[Hg(HSO4)(H2O)5]⁺(aq) (octahedral, singlet, ligand bound by 1 sulfuryl O, protonated at sulfuryl O; ligand, in any protonation state: sulfate) was studied in ωB97M-V/SMD//B3LYP-D4 with no outer waters, where its Wiberg bond index between Hg and the ligand's sulphuryl O equals 0.10, its WBI_min(Hg–OH2) equals 0.08 and its Hg–H₂O Wiberg bond order (highest value) equals 0.16.

Within HSE, the Hf_Ge-P_Ge associate in alpha-quartz GeO2 in P3121 (charge 0, spin 1/2, about C1 symmetry, nucleus: O with 2 Ge at 1.73 to 1.77 Å, 1.77 Å from the atom with the most spin) (remark: this charge is never the stable one) is found to have an isotropic hyperfine parameter a for ¹⁷O of -106 MHz, an anisotropic ¹⁷O hyperfine coupling constant b (A∥ = a + 2b) of -12.5 MHz, an eQV_zz/h at the ¹⁷O nucleus of -7.52 MHz, a quadrupolar asymmetry parameter η_Q of 0.46, a Voronoi spin population of the atom of 0.081 electrons and a PAW-sphere s spin population of the atom of 0.012 electrons.

La on Hf's site next to Sn on Hf's site in monoclinic HfO2 in P21/c (in its lowest form at each charge) was studied in HSE (remark: the supercell may bias an open shell's anisotropy; not checked against measurements), where its biaxial strain coefficient of the formation energy, (001) plane, tensile strain positive, charge state q = 0 equals -197 meV/% and its slope of defect formation energy vs. axial tensile strain, uniaxial stress in the [100] direction, q = 0 equals -61 meV/%.

A Ga atom (with a share of the trapped electrons; neighbours O at 1.86, 1.90 and 1.91 Å; nearest metal Ga at 2.61 Å; 3.68 Å from the defect) at interstitial H (charge -1; as a hydroxyl; nearest metals Ga at 2.4 Å, Ga at 2.6 Å, Zn at 2.7 Å, Ga at 3.0 Å and Ga at 3.2 Å) in amorphous Ga-Zn oxide (Ga:Zn = 5:1) was studied in r2SCAN ΔSCF (remark: not checked against measurements; a learned potential made the glass; metals trap two of the electrons; includes a lasting rearrangement of the glass; without the cell's charged background, about 0.2 eV higher per unit of positive charge), where its gallium 2p core-level binding energy minus its mean value in the film without defects equals -0.41 eV.

Within r2SCAN+rVV10, the band of the scissor of NH2 bonded to Si (2 modes per cell) at the reacting site before the step N-H* + SiMe3(NMe2) → N-SiMe3* + HNMe2 on β-Si3N4(10-10) with 4.5 NH2 and 4.5 NH per nm² (1.3 nm² cell) (remark: not checked against measurements) is found to have an integrated IR absorption intensity per cell, polarised along the surface normal of 41 km/mol.

Within ωB97X-D3(BJ), the precursor complex in the gas-phase ligand metathesis of SiHCl(CH3)2 with Al(CH3)3 giving SiH(CH3)3 and Al(CH3)2Cl (spin singlet) is found to have a d(Al–Cl) for the bond formed by the reaction of 2.59 angstrom and a Mayer bond order of the Al–Cl bond formed in the reaction of 0.29.

CH2C(C)CH2(a) → CH2CC(a) + CH2(a) at the Al-terminated NiAl(100) surface was studied in harmonic transition-state theory on rev-vdW-DF2 (remark: this method missed its lab check on barriers), where its log10 of the forward rate coefficient in s⁻¹ at 200 °C equals -5.3, its log10 of the forward rate coefficient in s⁻¹ at 300 °C equals -1.9, its log10 of the forward rate coefficient in s⁻¹ at 400 °C equals 0.4 and its log10 of the reverse reaction rate per site in s⁻¹ at unit coverages and 300 °C equals -1.5.

Within r2SCAN-D4/SMD//B3LYP-D4, F⁻-induced Mo–O bond scission in the MoO3 model cluster MoO2(OH)-OMoO2OH in water (plus 6 explicit H2O, etchant conc. 1 M, route beginning with attachment of the incoming group to the metal) (remark: this method missed its lab check; includes the metal's uptake of water; the metal may hold too few waters; forms with a further bridge, which can be much lower, were left out) is found to have a G_rel of the reactant complex (RC) at 25 °C, with the infinitely separated reactants set to zero of -51.4 kJ mol⁻¹, a Gibbs free energy of the first transition state (Mo-F bond formation and H transfer) relative to the separated reactants at 25 °C of -39.5 kJ mol⁻¹, a relative Gibbs energy ΔG of the intermediate (bond uncleaved, incoming non-water group bound to the metal, 25 °C, separated reactants as zero) of -74.8 kJ mol⁻¹ and a relative free energy of the product complex (PC) at 25 °C, with the sum of the isolated reactants set to zero of -49.1 kJ mol⁻¹.

Within r²SCAN, BP (F-43m) with 6.25% of the B atoms replaced by Si (2.7×10²¹ cm⁻³) (host at its undoped r2SCAN lattice constants, with an ordered array of neutral impurities) (remark: not checked against measurements) is found to have a change in Fermi level penetration into the conduction band caused by the spin–orbit interaction (undoped host, rigid-band model, matched electron concentration) of 0.000 eV.

Within harmonic transition-state theory on r2SCAN+rVV10//rev-vdW-DF2, the reaction Ir(acac)(CO)2* → Ir(CO)2* + acac* on Ir(211) precovered with 4.4 Al per nm² (1.82 nm² cell, acac: acetylacetonate) (remark: the same calculation in rev-vdW-DF2 missed its lab check on clean surfaces' barriers; no saddle, as the path falls straight to the products; may be too fast, as any rise to the separated fragments isn't counted) is found to have a log10 of the reaction probability per incident gas molecule at 300 °C of 0.0.

Within r2SCAN+rVV10, Cu at the coincidence interface of Mo(110) with two sheets of graphene (most stable site, one solute atom per 1.12 nm², matched at 16:22 surface cells, rotated by 6.2°, graphene strained by -0.1% and -2.6%) (remark: an idealized interface, with no sites tried inside the graphene) is found to have a smallest Cu-Mo spacing around the Cu solute of 2.57 angstrom, a smallest Cu-C spacing around the Cu solute of 3.23 angstrom, an atoms-in-molecules (AIM) charge of the Cu solute atom of -0.37 e, a Hirshfeld magnetic moment on the Cu solute atom of 0.00 μB and a V_Vor(Cu solute) of 16.7 Å3.

Within r2SCAN+rVV10, the reaction NMe2* → NMe* + CH3* (ligand's decomposition on a metal; following HNMe2 → NMe2* + H) on bare Pt(111) (1.07 nm² cell) (remark: its electronic state is in doubt) is found to have a Bader charge of the reacting C atom at the transition state of -0.06 e and a Bader charge of the reacting N atom at the transition state of -0.77 e.